{"compound": "Pt interstitial inside the layer of free-standing monolayer 2H-MoTe2", "method": "HSE06 hybrid DFT", "remark": "such sites, shapes and spins missed their lab check", "d_NN(Pt–Te), q = +2 [Å]": 2.57, "Q_B(Pt) at q = +2 [e]": -0.69, "total spin magnetisation (q = +1) [μB]": 1, "d_NN(Pt–Te), q = +1 [Å]": 2.56, "Q_B(Pt) at q = +1 [e]": -0.71, "d_NN(Pt–Te), q = 0 [Å]": 2.56}